r²SCAN+U shifted to the HSE06 gap gives AcFePoO6 (space group P-31c) a refractive index at long wavelengths of 2.05, an electronic permittivity of 4.20, a refractive index at 589 nm of 2.13, a birefringence at long wavelengths of 0.082, a birefringence at 589 nm of 0.105 and an onset of direct absorption at 1 per μm of 2.90 eV.
r²SCAN shifted to the HSE06 gap gives La5Tc2O12 (space group C2/m) a refractive index at long wavelengths of 2.67, an electronic permittivity of 7.15, a refractive index at 589 nm of 2.57, a birefringence at long wavelengths of 1.054, a birefringence at 589 nm of 0.432 and an onset of direct absorption at 1 per μm of 0.64 eV.
r²SCAN shifted to the HSE06 gap+SOC predicts that TlCaLaCl6 (space group P-31c, trigonal) has a refractive index at long wavelengths of 1.72, an electronic permittivity of 2.95, a refractive index at 589 nm of 1.75, a birefringence at long wavelengths of 0.026, a birefringence at 589 nm of 0.027 and a Abbe number of 36.
r²SCAN+rVV10 shifted to the HSE06 gap gives CsN2H5S2O6 (space group P212121) a refractive index at long wavelengths of 1.57, an electronic permittivity of 2.48, a refractive index at 589 nm of 1.59, a birefringence at long wavelengths of 0.029, a birefringence at 589 nm of 0.030 and a Abbe number of 78.